Calculated properties

| Crystal | Symmetry | System | Functional | Theoretical band gap Eg [eV] |
|---|---|---|---|---|
| Ca2SbTaO6 | I4/m | at 2 GPa | r2SCAN+D3(BJ) | 1.69 |
| Al2PAs | R3m | - | HSE06@PBE | 2.08 |
| Ti2Sn | P63/mmc | at 5 GPa | GGA-PBEsol | 0.00 |
| In6PNAs2Sb2 | Cm | +3.6% shear strain between [100] and [010] | r²SCAN | 0.00 |